Computed values

Formula, Space group, Theory, Remark, Mixing enthalpy with respect to P6222 SiO₂ and P6222 GeO₂ [meV per atom]
Si₂GeO₆, "C222, #21", PBEsol, doubtful: the cell and its end members may not have kept one structure, 3.324